{"compound": "Sr2PH(11-20) surface", "space_group": "P3m1, no. 156", "system": "8.8 Å film", "method": "PBEsol", "extent of the slab's atomic coordinates along the surface normal [angstrom]": 6.683, "closest atom–atom distance [angstrom]": 2.434}
{"compound": "zirconium cobalt trihydride (ZrCoH3)", "space_group": "Cmcm, no. 63", "system": "(010) facet, 15.4 Å film", "method": "PBEsol", "extent of the slab's atomic coordinates along the surface normal [angstrom]": 14.35, "closest atom–atom distance [angstrom]": 1.550}
{"compound": "NaCl-type rubidium hydride(110) surface", "system": "8.4 Å film", "method": "PBEsol", "extent of the slab's atomic coordinates along the surface normal [angstrom]": 6.122, "closest atom–atom distance [angstrom]": 2.808}
{"compound": "ordered Mg0.4Cd0.2Hg0.4S(100) surface", "space_group": "I-4m2, no. 119", "system": "4.1 Å film", "method": "LDA", "remark": "doubtful: the cells may differ in a second way, such as a distortion that only some of them made, so their differences needn't come from the stated change", "extent of the slab's atomic coordinates along the surface normal [angstrom]": 6.646}
{"compound": "epsilon-titanium dihydride(101) surface", "space_group": "I4/mmm, no. 139", "system": "7.6 Å film", "method": "PBEsol", "extent of the slab's atomic coordinates along the surface normal [angstrom]": 6.634, "closest atom–atom distance [angstrom]": 1.854}
{"compound": "calcium hydride chloride (CaHCl)", "space_group": "P63/mmc, no. 194", "system": "(11-20) facet, 7.7 Å film", "method": "PBE", "extent of the slab's atomic coordinates along the surface normal [angstrom]": 6.198, "closest atom–atom distance [angstrom]": 2.115}
{"compound": "RbLi2H3(11-20) surface", "space_group": "P-3m1, no. 164", "system": "10.0 Å film", "method": "PBE", "remark": "doubtful: the cells may differ in a second way, such as a distortion that only some of them made, so their differences needn't come from the stated change", "extent of the slab's atomic coordinates along the surface normal [angstrom]": 13.14, "closest atom–atom distance [angstrom]": 1.766}
{"compound": "alpha-magnesium dihydride(100) surface", "space_group": "P42/mnm, no. 136", "system": "9.0 Å film", "method": "PBE", "extent of the slab's atomic coordinates along the surface normal [angstrom]": 8.781, "closest atom–atom distance [angstrom]": 1.880}
{"compound": "HFeSe2(100) surface", "space_group": "Pnma, no. 62", "system": "17.9 Å film", "method": "PBEsol", "remark": "doubtful", "extent of the slab's atomic coordinates along the surface normal [angstrom]": 16.83, "closest atom–atom distance [angstrom]": 1.584}
{"compound": "rutile-type silicon dioxide(001) surface", "system": "5.4 Å film", "method": "PBE", "remark": "doubtful", "extent of the slab's atomic coordinates along the surface normal [angstrom]": 6.156}
{"compound": "alpha-HGaO2(010) surface", "system": "6.0 Å film", "method": "PBEsol", "extent of the slab's atomic coordinates along the surface normal [angstrom]": 5.024, "closest atom–atom distance [angstrom]": 1.028}
{"compound": "CaMgH4(100) surface", "space_group": "P21/m, no. 11", "system": "5.8 Å film", "method": "PBE", "extent of the slab's atomic coordinates along the surface normal [angstrom]": 7.024, "closest atom–atom distance [angstrom]": 1.785}
{"compound": "tetragonal sodium tetrahydroborate(001) surface", "space_group": "P42/nmc, no. 137", "system": "14.5 Å film", "method": "PBEsol", "extent of the slab's atomic coordinates along the surface normal [angstrom]": 13.30, "closest atom–atom distance [angstrom]": 1.231}
{"compound": "Sr2H3I(11-20) surface", "space_group": "P-3m1, no. 164", "system": "4.2 Å film", "method": "PBE", "extent of the slab's atomic coordinates along the surface normal [angstrom]": 2.533, "closest atom–atom distance [angstrom]": 2.408}
{"compound": "B1 lithium chloride(001) surface", "system": "5.1 Å film", "method": "PBEsol", "extent of the slab's atomic coordinates along the surface normal [angstrom]": 2.687}
{"compound": "TaWN2(11-20) surface", "space_group": "P3m1, no. 156", "system": "7.6 Å film", "method": "PBEsol", "extent of the slab's atomic coordinates along the surface normal [angstrom]": 6.664}
{"compound": "MoSi2-type AlAu2(001) surface", "system": "8.8 Å film", "method": "PBEsol", "remark": "doubtful", "extent of the slab's atomic coordinates along the surface normal [angstrom]": 7.236}
{"compound": "B1 lithium hydride(001) surface", "system": "10.1 Å film", "method": "r2SCAN", "remark": "doubtful", "extent of the slab's atomic coordinates along the surface normal [angstrom]": 7.954, "closest atom–atom distance [angstrom]": 1.948}
{"compound": "barium hydride chloride (BaHCl)", "space_group": "P4/nmm, no. 129", "system": "(100) facet, 4.3 Å film", "method": "PBEsol", "extent of the slab's atomic coordinates along the surface normal [angstrom]": 2.648, "closest atom–atom distance [angstrom]": 2.530}
{"compound": "hexagonal close-packed potassium metal(0001) surface", "system": "3.9 Å film", "method": "PBE", "extent of the slab's atomic coordinates along the surface normal [angstrom]": 0.000}
{"compound": "CaGaGeH(11-20) surface", "space_group": "P3m1, no. 156", "system": "6.2 Å film", "method": "r2SCAN", "extent of the slab's atomic coordinates along the surface normal [angstrom]": 5.920, "closest atom–atom distance [angstrom]": 1.639}
{"compound": "HfO2", "space_group": "P42/nmc", "system": "(100) surface, 5.3 Å film", "method": "r2SCAN", "extent of the slab's atomic coordinates along the surface normal [angstrom]": 3.743, "closest atom–atom distance [angstrom]": 2.024}
{"compound": "trigonal Te", "space_group": "P3121", "system": "(0001) surface, 11.9 Å film", "method": "PBEsol", "extent of the slab's atomic coordinates along the surface normal [angstrom]": 9.493}
{"compound": "ordered CsAuBr1.5Cl1.5(110) surface", "space_group": "Fmm2, no. 42", "system": "4.0 Å film", "method": "PBE", "extent of the slab's atomic coordinates along the surface normal [angstrom]": 2.819}
{"compound": "CrPtTe2", "space_group": "P-3m1", "system": "(11-20) surface, 8.3 Å film", "method": "PBEsol", "extent of the slab's atomic coordinates along the surface normal [angstrom]": 6.518}
{"compound": "rock salt sodium hydride(001) surface", "system": "21.6 Å film", "method": "PBEsol", "extent of the slab's atomic coordinates along the surface normal [angstrom]": 19.20, "closest atom–atom distance [angstrom]": 2.382}
{"compound": "CoPtAuCu(110) surface", "space_group": "Pmm2, no. 25", "system": "4.4 Å film", "method": "PBE", "extent of the slab's atomic coordinates along the surface normal [angstrom]": 2.487}
{"compound": "VCrH(010) surface", "space_group": "Cm, no. 8", "system": "7.2 Å film", "method": "PBE", "remark": "doubtful", "extent of the slab's atomic coordinates along the surface normal [angstrom]": 5.641, "closest atom–atom distance [angstrom]": 1.774}
{"compound": "alpha-caesium bifluoride(100) surface", "space_group": "I4/mcm, no. 140", "system": "15.3 Å film", "method": "PBEsol", "extent of the slab's atomic coordinates along the surface normal [angstrom]": 13.53, "closest atom–atom distance [angstrom]": 1.095}
{"compound": "Li2HOI", "space_group": "Pnma", "system": "(001) surface, 13.2 Å film", "method": "PBE", "extent of the slab's atomic coordinates along the surface normal [angstrom]": 12.45, "closest atom–atom distance [angstrom]": 0.973}
{"compound": "B1 muriate of potash(001) surface", "system": "6.2 Å film", "method": "PBEsol", "extent of the slab's atomic coordinates along the surface normal [angstrom]": 3.135}